[r2SCAN+rVV10] bare Ir(100) following chlorine adsorption, 13.6 × 10¹⁴ cm⁻² Cl added, 1.18 nm² cell (remark: a rebuilt layer, which a real surface needn't reach; from a provisional projection): mean Cl-Ir ICOHP for added Cl bonded to 2 Ir = -2.53 eV, mean BO(Cl–Ir) by ICOBI, added Cl bonded to 2 Ir = 0.38